gas-phase reaction BCl3 → BCl2 + Cl | optB88-vdW//PBE0-D3(BJ) (remark: not checked against measurements) | heat of reaction, ΔH, at 298 K: 479.7 kJ mol⁻¹